First-principles data

yttrium oxide bromide (YOBr) in P4/nmm, No. 129 by r²SCAN+D4 => net magnetic moment μ 0.00 Bohr magnetons per atom
molybdic oxide (MoO3) in C2, No. 5 by r²SCAN+rVV10 => net magnetic moment μ 0.00 Bohr magnetons per atom
HfNbReRu in F-43m, No. 216 by DFT (r2SCAN) => net magnetic moment μ 0.00 Bohr magnetons per atom
NbNiIn in F-43m by r²SCAN+rVV10 => net magnetic moment μ 0.00 Bohr magnetons per atom
B2 LuIr in Pm-3m by DFT (r2SCAN) => net magnetic moment μ 0.00 Bohr magnetons per atom
vanadium dioxide fluoride (VO2F) in P1, No. 1 by DFT (r2SCAN) => net magnetic moment μ 0.00 Bohr magnetons per atom
Al6TaW in P4/mmm, No. 123 by DFT (LDA) => net magnetic moment μ 0.00 Bohr magnetons per atom
K2SiTe3 in P21/m, No. 11 by r²SCAN+rVV10 => net magnetic moment μ 0.00 Bohr magnetons per atom
Ti3GaB2 in R3m by DFT (r2SCAN) => net magnetic moment μ 0.00 Bohr magnetons per atom
CrVO4 in Cmmm by DFT (r2SCAN) => net magnetic moment μ 0.50 Bohr magnetons per atom
Al2MgP2 in P63/mmc, No. 194 by r²SCAN+rVV10 => net magnetic moment μ 0.00 Bohr magnetons per atom
MgNiIn2 in Cmcm by DFT (r2SCAN) => net magnetic moment μ 0.00 Bohr magnetons per atom
InKSiTe4 in I-4, No. 82 by DFT (r2SCAN) => net magnetic moment μ 0.00 Bohr magnetons per atom
KLiN2O6 in P-4, No. 81 by DFT (r2SCAN) => net magnetic moment μ 0.00 Bohr magnetons per atom
Bi3CsS5 in Pnma, No. 62 by r²SCAN+rVV10 => net magnetic moment μ 0.00 Bohr magnetons per atom
HOV2 in R-3m, No. 166 by DFT (r2SCAN) => net magnetic moment μ 0.00 Bohr magnetons per atom
HBO2 in C2 by DFT (r2SCAN) => net magnetic moment μ 0.00 Bohr magnetons per atom
Ba2FeH6 in Fm-3m, No. 225 by DFT (r2SCAN) => net magnetic moment μ 0.00 Bohr magnetons per atom
H3O2P in Cmc21, No. 36 by r²SCAN+rVV10 => net magnetic moment μ 0.00 Bohr magnetons per atom
Al3Tc2 in P-3m1, No. 164 by DFT (r2SCAN) => net magnetic moment μ 0.00 Bohr magnetons per atom
VReO6 in C2 by DFT (r2SCAN) => net magnetic moment μ 0.00 Bohr magnetons per atom
Ag3Mg in Imma, No. 74 by DFT (r2SCAN) => net magnetic moment μ 0.00 Bohr magnetons per atom
Li2AlSn in P4/mmm by DFT (r2SCAN) => net magnetic moment μ 0.00 Bohr magnetons per atom
Ruddlesden-Popper Ba2O4Zr in I4/mmm, No. 139 by HSE06+D3 => net magnetic moment μ 0.00 Bohr magnetons per atom
AgMgPd2 in P4/mmm, No. 123 by DFT (r2SCAN) => net magnetic moment μ 0.00 Bohr magnetons per atom
SnSbBr in P3m1 by r²SCAN+rVV10 => net magnetic moment μ 0.00 Bohr magnetons per atom
scandium orthotantalate (ScTaO4) in Cmmm, No. 65 by DFT (PBEsol) => net magnetic moment μ 0.00 Bohr magnetons per atom
Ni2P3Si in P21, No. 4 by DFT (PBEsol) => net magnetic moment μ 0.00 Bohr magnetons per atom
LiY2AgS4 in C2/m by DFT (r2SCAN) => net magnetic moment μ 0.00 Bohr magnetons per atom
SiVZr in P4/nmm, No. 129 by DFT (r2SCAN) => net magnetic moment μ 0.00 Bohr magnetons per atom
LiCaAuSn in F-43m by DFT (PBEsol) => net magnetic moment μ 0.00 Bohr magnetons per atom
Mg3In2N in R-3m by DFT (r2SCAN) => net magnetic moment μ 0.00 Bohr magnetons per atom